| Formula | Case | Functional | Al–H distance (bond formed in the reaction) [Å] | Mayer bond order for the aluminum–hydrogen bond established in the course of the reaction |
|---|---|---|---|---|
| encounter complex for gas-phase conversion of SiH₂I₂ and AlI₃ into SiHI₃ and AlHI₂ by ligand exchange | singlet | ωB97X-D3(BJ) | 3.40 | 0.00 |